Simulation summary

crystal	system	method	remark	substitution energy (Ge taken from solid Ge, N returned to gaseous NH3 minus 3/2 H2) [eV]	energy of the impurity at this site relative to the same kind of site 4.8 Å deep (negative means more stable here) [eV]
Ge in place of one N atom 0.8 Å below the N-terminated ε-TaN(10-11) surface	Ge does not stay on-site when relaxed	BEEF-vdW on rescaled rev-vdW-DF2 geometries	the same calculation in rev-vdW-DF2 missed its lab check on pure metals	1.34	-4.85